Crystal; Space group; System; Functional; Remark; Result
KCdSb; P4/nmm; (001) plane strained biaxially by +1%; PET-OMat-S (machine-learned potential); -; volume per atom 34 A^3/atom
ZrNb₅N₆; P6̄m2; -; vdW-DF2; -; volume per atom 12 A^3/atom
Y₂Si₂O₇; P2₁/m; [100] axis strained uniaxially by -2%; DFT (PBEsol); doubtful; direction-averaged hole mass mh (harmonic mean) 4.015 m₀
HfSSe; -; sheet, on the lattice of PtSSe; hybrid DFT (HSE06); -; E_vac − E_CBM 4.9 eV